Calculated properties

| Formula | Symmetry | System | Functional | Result |
|---|---|---|---|---|
| monoclinic AlNbO4 | - | ε_biax = +2% in the (001) plane, all other strains zero | DFT (LDA) | E_strained − E_unstrained 12.73 meV/atom; mean in-plane normal stress in the tension-positive convention 8.396 GPa |
| Be2Cd3S3Se2 | R3m, rhombohedral | - | DFT-HSE06 | computed bandgap energy 1.68 eV |
| BeAl2Te3Se | P1 | +3% uniaxial strain along [100] | PET-MAD-S 1.6 (machine-learned potential) | volume per atom 27.8 Å3/atom |
| WSe3 | Im-3 | - | DFT-r2SCAN | lattice constant a 8.947 Å; calculated density 7.804 g/cm^3; mean nearest-neighbor separation 2.482 Å; avg. distance from W to its 6 NNs 2.482 Å |